H at the Σ9 (221)[1-10] symmetric tilt grain boundary in fcc Cu, interstitial solute, areal density 5.21 nm⁻² | r2SCAN meta-GGA | closest H-Cu approach: 1.79 angstrom | net Bader charge of the H solute atom: -0.27 e | normal expansion relative to the clean grain boundary: 0.08 angstrom